Simulation summary

1. CuAu-I Ga₀.₅Al₀.₅As, at a pressure of 8 GPa: r²SCAN lattice parameter a 3.898 angstrom, c lattice constant 5.500 angstrom, mass density 4.898 g cm⁻³, mean distance to the closest neighbouring atom 2.384 angstrom, shortest Al nearest-neighbour distance 2.383 angstrom, longest Al bond length in the first coordination shell 2.383 angstrom
2. Au₂BaGa₂ [I4/mmm], uniaxial strain ∥ [001]: +2.25%: r²SCAN density of states within about 0.2 eV of the Fermi energy 0.529 states/eV per atom, strain energy per atom 1.467 meV per atom, uniaxial stress (tension positive) 0.836 GPa
3. NbW₂ [Cmmm]: PBEsol+DMFT largest paramagnetic-state d-shell local moment at long times 0.000 Bohr magnetons, largest instantaneous d-shell magnetic moment 1.701 Bohr magnetons, quasiparticle mass enhancement 1.022
4. Cd2HgBeS4 [Pmm2]: HSE computed band-gap energy 1.92 eV
5. ordered BeTe₀.₇₅Se₀.₂₅ [Amm2], ε_biax = +1% in the (010) plane: mBJ computed band-gap energy 2.49 eV
6. Hf₂MoPd [P4/mmm]: HSE lowest zone-center optical phonon frequency (negative if imaginary) 68.31 cm⁻¹
7. AgAl₉NbW [Fmm2]: PET-OMAD-S (machine-learned potential) formation enthalpy -0.15 eV per atom
8. GaInSSe₂ [Cc]: PET-OMat-S (machine-learned potential) formation enthalpy -0.57 eV per atom